Task: estimate the r²SCAN result for PdRh3La4 (Pmm2, No. 25).
Answer: intensity reflection coefficient at 450 nm 54 %, intensity reflection coefficient at 550 nm 57 %, intensity reflection coefficient at 633 nm 55 % and intensity reflection coefficient at 650 nm 55 %

Task: estimate the r2SCAN+U result for Bi2CrPaO6 (P1).
Answer: net magnetic moment μ 0.00 μ_B/atom

Task: estimate the r2SCAN+rVV10 result for GaRb3Se3 (C2/m, No. 12).
Answer: electron band mass 0.30 m₀

Task: estimate the r²SCAN result for NH4RbSO4 (Pnma, No. 62).
Answer: rubidium 4p occupation number per atom 6.0, DOS-weighted average of E − E_VBM over occupied Rb 4p states -8.50 eV, nitrogen 2p occupation number per atom 4.2, DOS-weighted average of E − E_VBM over occupied N 2p states -7.03 eV, hydrogen 1s occupation number per atom 0.5 and DOS-weighted average of E − E_VBM over occupied H 1s states -7.17 eV

Task: estimate the r²SCAN result for MnTa5 (C2/m, No. 12).
Answer: ρλ along the worst axis 13.6 ×10⁻¹⁶ Ω m²

Task: estimate the r²SCAN result for Al5As3Se3 (Pmm2).
Answer: energy spacing of the two uppermost valence bands 0.51 eV

Task: estimate the r2SCAN+U result for VMgBaF7 (P2_1/c, No. 14).
Answer: average partial charge on barium by Bader partitioning 1.77 e, average partial charge on magnesium by Bader partitioning 1.79 e, average partial charge on vanadium by Bader partitioning 2.12 e and average partial charge on fluorine by Bader partitioning -0.81 e

Task: estimate the r2SCAN + SOC result for C11H15N5OS2 (P-1, No. 2).
Answer: spin-orbit-induced spin splitting in the valence band 0.00 meV, valence-band spin-splitting coefficient α 0.00 eV Å, spin splitting of the conduction band 0.00 meV and conduction-band spin-splitting constant α 0.00 eV Å